Computed values

Calculations on the gas-phase dissociative ionization e⁻ + ZrCl2(OMe) → ZrCl(OMe)⁺ + Cl + 2 e⁻ with r2SCAN-D4//ωB97X-D3(BJ) (remark: not checked against measurements) yield a thermochemical threshold energy at 0 K of 11.80 eV.

With ωB97M-V//ωB97X-D3(BJ), we obtain for the gas-phase dissociative electron attachment e⁻ + NtBu → (CH3)2CN + CH3⁻ (parent molecule: tert-butylnitrene) (remark: not checked against measurements) a thermochemical threshold energy at 0 K of 0.70 eV.

With PBE0-D3(BJ)//ωB97X-D3(BJ), we obtain for the gas-phase DEA channel GeH₂(py) + e⁻ → H⁻ + GeH(py) (py: pyridine) (remark: not checked against measurements) a thermochemical threshold energy at 0 K of 2.12 eV.

Calculations on the gas-phase dissociative ionization e⁻ + BMe2(NEt2) → BMe(NEt2) + CH3⁺ + 2 e⁻ with PBE0-D3(BJ)//ωB97X-D3(BJ) (remark: not checked against measurements) yield a thermochemical threshold energy at 0 K of 14.21 eV.

With PBE0-D3(BJ)//ωB97X-D3(BJ), we obtain for Cl⁻ formation from gaseous MnCl₂ by electron-induced ion-pair dissociation, leaving MnCl⁺ (remark: not checked against measurements) a thermochemical threshold energy at 0 K of 8.82 eV.

With ωB97M-V//ωB97X-D3(BJ), we obtain for the gas-phase dissociative ionization e⁻ + AlH2Et → AlHEt + H⁺ + 2 e⁻ (remark: not checked against measurements) a thermochemical threshold energy at 0 K of 17.11 eV.

With PBE0-D3(BJ)//ωB97X-D3(BJ), we obtain for the gas-phase dissociative ionization e⁻ + Ti(SiCl3)Cl3 → Ti(SiCl3)Cl2⁺ + Cl + 2 e⁻ (remark: not checked against measurements; a ground state's spin is unsure) a thermochemical threshold energy at 0 K of 11.62 eV.

With ωB97M-V//ωB97X-D3(BJ), we obtain for the gas-phase dissociative electron attachment e⁻ + MoPhCl5 → MoCl5 + Ph⁻ (remark: not checked against measurements; far from the other functionals) a thermochemical threshold energy at 0 K of -0.50 eV.

With PBE0-D3(BJ)//ωB97X-D3(BJ), we obtain for the gas-phase dissociative ionization e⁻ + Ta(NtBu)(OH)2 → Ta(NtBu)(OH)⁺ + OH + 2 e⁻ (remark: not checked against measurements) a thermochemical threshold energy at 0 K of 11.93 eV.

With r2SCAN-D4//ωB97X-D3(BJ), we obtain for the gas-phase electron–CCl₂Br₂ collision process yielding the CClBr₂⁺ fragment ion, a neutral Cl atom and 2 free electrons a thermochemical threshold energy at 0 K of 10.58 eV.

With B2GP-PLYP-D3(BJ)//ωB97X-D3(BJ), we obtain for the gas-phase dissociative ionization e⁻ + MgMe(OH) → Mg(OH)⁺ + CH3 + 2 e⁻ (remark: not checked against measurements) a thermochemical threshold energy at 0 K of 10.11 eV.

Calculations on the gas-phase dissociative ionization e⁻ + SiEt2 → SiEt⁺ + C2H5 + 2 e⁻ with r2SCAN-D4//ωB97X-D3(BJ) (remark: not checked against measurements) yield a thermochemical threshold energy at 0 K of 9.56 eV.

With PBE0-D3(BJ)//ωB97X-D3(BJ), we obtain for the gas-phase DEA reaction OsOF + e⁻ → OsO + F⁻ (remark: not checked against measurements; a ground state's spin is unsure; lacks the spin-orbit correction) a thermochemical threshold energy at 0 K of 2.29 eV.

Calculations on the gas-phase dissociative ionization e⁻ + Ru(Me-amd)(CO) → Ru(Me-amd) + CO⁺ + 2 e⁻ (Me-amd: N,N'-dimethylacetamidinato) with B2GP-PLYP-D3(BJ)//ωB97X-D3(BJ) (remark: not checked against measurements; a ground state's spin is unsure) yield a thermochemical threshold energy at 0 K of 16.86 eV.

With PBE0-D3(BJ)//ωB97X-D3(BJ), we obtain for the gas-phase dissociative electron attachment e⁻ + FeCl(CO)2 → Fe(CO)2 + Cl⁻ (remark: not checked against measurements; the double hybrid and the other functionals disagree; a ground state's spin is unsure) a thermochemical threshold energy at 0 K of 0.71 eV.

Calculations on the gas-phase dissociative ionization e⁻ + RuCp(SiH3)(CO) → Ru(SiH3)(CO) + Cp⁺ + 2 e⁻ with PBE0-D3(BJ)//ωB97X-D3(BJ) (remark: not checked against measurements) yield a thermochemical threshold energy at 0 K of 12.40 eV.

Calculations on electron-impact ion-pair formation from gas-phase FeBr₂(CO) producing FeBr₂⁻ and CO⁺ with B2GP-PLYP-D3(BJ)//ωB97X-D3(BJ) (remark: not checked against measurements; spin-contaminated) yield a thermochemical threshold energy at 0 K of 12.44 eV.

Calculations on the gas-phase dissociative ionization e⁻ + Ti(NCO)(OMe)3 → Ti(NCO)(OMe)2 + OCH3⁺ (rearranged) + 2 e⁻ with B2GP-PLYP-D3(BJ)//ωB97X-D3(BJ) (remark: not checked against measurements) yield a thermochemical threshold energy at 0 K of 11.37 eV.

With ωB97M-V//ωB97X-D3(BJ), we obtain for the gas-phase dissociative ionization e⁻ + AsOBr → AsO⁺ + Br + 2 e⁻ (remark: not checked against measurements) a thermochemical threshold energy at 0 K of 11.09 eV.

With ωB97M-V//ωB97X-D3(BJ), we obtain for the gas-phase dissociative electron attachment e⁻ + GaHMeCl → GaHCl⁻ + CH3 (remark: not checked against measurements) a thermochemical threshold energy at 0 K of 1.21 eV.

With r2SCAN-D4//ωB97X-D3(BJ), we obtain for dissociative electron attachment to gas-phase NbOBr₃ yielding NbOBr₂⁻ + Br (remark: not checked against measurements) a thermochemical threshold energy at 0 K of 1.80 eV.

With B2GP-PLYP-D3(BJ)//ωB97X-D3(BJ), we obtain for the gas-phase dissociative electron attachment e⁻ + Et2O → OEt + C2H5⁻ (parent molecule: diethyl ether) (remark: not checked against measurements; a structure keeps a stray imaginary mode) a thermochemical threshold energy at 0 K of 3.84 eV.

Calculations on the gas-phase dissociative ionization e⁻ + TeHEt → TeEt + H⁺ + 2 e⁻ with PBE0-D3(BJ)//ωB97X-D3(BJ) (remark: not checked against measurements) yield a thermochemical threshold energy at 0 K of 16.28 eV.

With ωB97M-V//ωB97X-D3(BJ), we obtain for the gas-phase dissociative electron attachment e⁻ + InEt2(hmds) → InEt2⁻ + hmds (hmds: bis(trimethylsilyl)amido) (remark: not checked against measurements) a thermochemical threshold energy at 0 K of 2.43 eV.

With B2GP-PLYP-D3(BJ)//ωB97X-D3(BJ), we obtain for the gas-phase DEA reaction SiCl₃(OAc) + e⁻ → SiCl₂(OAc) + Cl⁻ (remark: not checked against measurements) a thermochemical threshold energy at 0 K of 1.18 eV.

With ωB97M-V//ωB97X-D3(BJ), we obtain for the gas-phase dissociative electron attachment e⁻ + BMe(NMe2) → B(NMe2) + CH3⁻ (remark: not checked against measurements) a thermochemical threshold energy at 0 K of 2.76 eV.

Calculations on the gas-phase electron–MoO₃ collision process yielding the MoO₂⁺ fragment ion, a neutral O atom and 2 free electrons with PBE0-D3(BJ)//ωB97X-D3(BJ) (remark: not checked against measurements) yield a thermochemical threshold energy at 0 K of 14.39 eV.

Calculations on the gas-phase dissociative ionization e⁻ + CuClBr → CuBr + Cl⁺ + 2 e⁻ with CCSD(T)//ωB97X-D3(BJ) (remark: not checked against measurements) yield a thermochemical threshold energy at 0 K of 15.37 eV.

With PBE0-D3(BJ)//ωB97X-D3(BJ), we obtain for the gas-phase ion-pair formation e⁻ + SiH3(iBu) → SiH3⁻ + iBu⁺ (rearranged) + e⁻ (remark: not checked against measurements) a thermochemical threshold energy at 0 K of 8.58 eV.

Calculations on the gas-phase dissociative ionization e⁻ + InH3(py) → InH2(py)⁺ + H + 2 e⁻ (py: pyridine) with r2SCAN-D4//ωB97X-D3(BJ) (remark: not checked against measurements) yield a thermochemical threshold energy at 0 K of 8.32 eV.

Calculations on the gas-phase ion-pair formation e⁻ + SnH2(AsH3) → SnH2⁻ + AsH3⁺ + e⁻ with CCSD(T)//ωB97X-D3(BJ) (remark: not checked against measurements) yield a thermochemical threshold energy at 0 K of 8.99 eV.

With PBE0-D3(BJ)//ωB97X-D3(BJ), we obtain for the gas-phase dissociative ionization e⁻ + Ga(allyl)Me2 → Ga(allyl)Me⁺ + CH3 + 2 e⁻ (remark: not checked against measurements) a thermochemical threshold energy at 0 K of 9.00 eV.